DFT results

With DFT (r2SCAN), we obtain for monoclinic Rb4Be3O5 (C2/c, monoclinic) a per-atom electron population of the occupied Rb(4p) states of 5.9, an occupied Rb 4p band centre relative to the VBM of -10.02 eV, a per-atom electron population of the occupied O(2p) states of 5.2 and an occupied O 2p band centre relative to the VBM of -1.41 eV. Calculations on CaMnCoC2 (I-4m2) with DFT (r2SCAN) (remark: With all its spins parallel, the crystal lies 2.6 meV per spin above this order in r2SCAN, which is far less than in the model. So its spins don't follow the model, and none of these values can be relied on) yield an average manganese spin moment with its induced spin polarisation included of 1.8 μ_B and an average cobalt spin moment with its induced spin polarisation included of 0.43 μ_B. Calculations on orthorhombic BaLaCuSe3 (Pnma, orthorhombic) with r²SCAN+rVV10 yield an energy spacing of the two uppermost valence bands of 0.00 eV. With r²SCAN shifted to the HSE06 gap+SOC, we obtain for tetragonal MgZrNi2Bi2 (I-42d, tetragonal) a calculated onset energy in excess of the band gap E_g of 0.28 eV, a direct absorption onset at α = 10 μm⁻¹ of 0.90 eV, an optical absorption coefficient for vertical transitions at a wavelength of 589 nm of 47 per μm and an ideal PCE at 0.5 μm absorber thickness (direct transitions only) of 5.2 %.